bare θ-TaN(0001), ending in Ta, surface Ta atom (bonded to H and 3 N, and to O of the adsorbate; level with the adsorbate-free surface's top heavy atom; one of 2 alike) beside reacted EtOH (split into C2H5O (on Ta) and H (on Ta)), coverage 1.12 per nm² by r2SCAN on r2SCAN+rVV10 geometries (remark: the surface is metastable, as it has a lower form; other products may be lower) => atoms-in-molecules (AIM) charge on Ta in the ground state 1.13 e, Bader charge of Ta with the core hole (hole charge included) 0.56 e